HSE run on (010) CuCd₂InSe₄ surface (space group Cm, no. 8), 4.2 Å film finished: ionization potential (IP) = 5.85 eV
CHGNet 0.3.0 (machine-learned potential) run on (100) Bi₂Se₂Te surface (space group Immm, no. 71), 8.5 Å film finished: surface energy per unit area = 0.17 J m⁻²